## CsZnGaF<sub>6</sub> (Imma, orthorhombic)
DFT-r2SCAN results
average volume per atom: 15.3 Å³ per atom

## La2Ga5Al (Amm2)
DFT-r2SCAN results
average volume per atom: 21.7 Å³ per atom

## Y<sub>2</sub>Nb<sub>4</sub>Al<sub>3</sub>N<sub>3</sub> (C2/c, monoclinic)
DFT-r2SCAN results
average volume per atom: 15.6 Å³ per atom

## ScHf<sub>2</sub>Pt<sub>2</sub> (P4/mbm, tetragonal)
DFT-r2SCAN results
average volume per atom: 19.5 Å³ per atom

## MgCuAu4 (C2/m)
DFT-r2SCAN results
average volume per atom: 16.5 Å³ per atom

## DyOsB<sub>4</sub> (Pbam, orthorhombic)
DFT-r2SCAN results
average volume per atom: 10.2 Å³ per atom

## C<sub>11</sub>H<sub>11</sub>FO<sub>2</sub> (P2<sub>1</sub>, monoclinic)
r²SCAN+rVV10 results
average volume per atom: 8.5 Å³ per atom

## CsLiMnSe<sub>2</sub> (I-4m2, tetragonal)
r²SCAN+rVV10 results
average volume per atom: 26.3 Å³ per atom

## CaRhAl4Si2 (P4/mmm)
DFT-r2SCAN results
average volume per atom: 17.8 Å³ per atom

## CuIr<sub>2</sub>O<sub>6</sub> (P4<sub>2</sub>/mnm, tetragonal)
r²SCAN+U results
average volume per atom: 10.4 Å³ per atom

## Ni<sub>8</sub>Pt<sub>3</sub>Ga (Cm, monoclinic)
DFT-r2SCAN results
average volume per atom: 12.2 Å³ per atom

## Ti<sub>2</sub>Ni<sub>2</sub>Ir<sub>2</sub>GaAl (P-4m2, tetragonal)
DFT-r2SCAN results
average volume per atom: 13.4 Å³ per atom